First-principles data

At the DFT-HSE06 level, Cd2ZnSe3 [Imm2, no. 44] shows a lattice constant a of 4.224 Å, a lattice constant b of 12.71 Å, a lattice constant c of 6.014 Å, a density of 5.422 g/cm³, a mean distance to the nearest neighbour of 2.534 Å and a shortest distance between two atoms of 2.468 Å.

According to DFT-r2SCAN, Y2CoNi3Ge4 [P-4m2, no. 115] has a lattice constant a of 4.045 Å, a lattice constant c of 9.621 Å, a density of 7.420 g/cm³, a mean distance to the nearest neighbour of 2.503 Å and a mean distance from Ge to its 4 nearest neighbours of 2.364 Å.

At the DFT-PBEsol level, NiAu2Sn4(001) [C2/m, no. 12] (film thickness 11.5 Å) shows a surface energy of 1.0 J/m².

According to DFT-r2SCAN, KSnBr3(100) [Cmcm, no. 63] (film thickness 4.3 Å) has an electron affinity of 2.5 eV.

At the DFT-r2SCAN level, Cu substituting for Co (site 8 of 8) in Ir3Rh5Co8 [P3m1] (12.5% Cu) shows a lattice constant a of 2.642 Å, a lattice constant c of 33.55 Å, a mean distance from the doped site to its 12 nearest neighbours of 2.619 Å and a change in volume per atom of 0.337 %.

According to MS-PBEl, a substitutional nickel impurity at the iron site (Ni_Fe) in L12 FePd3 (25% Ni doping) has a density of states within about 0.4 eV of the Fermi level of 0.854 states/eV per atom, a spin polarisation near the Fermi level of -42.53 %, a net spin moment of the cell of 15.29 μB and a largest spin moment on one atom of 3.424 μB.

At the BEEF-vdW level, a neutral vacancy on the copper sublattice (V_Cu) (site 1 of 2) in SrNiCu2 [R3m, no. 160] (32 atoms/cell) shows a density of states within about 0.4 eV of the Fermi level of 0.531 states/eV per atom.

At the DFT-PBEsol level, Mg4PdPtCu6 [R-3m, no. 166] shows a volume of 15 Å³ per atom.